{"compound": "triclinic Ga2O5Se", "space_group": "P1", "method": "r²SCAN+rVV10", "magnetic moment [μB per atom]": 0.00}
{"compound": "tetragonal SnCo2Fe2Ti2Ge", "space_group": "P-4m2", "method": "DFT (r2SCAN)", "magnetic moment [μB per atom]": 0.00}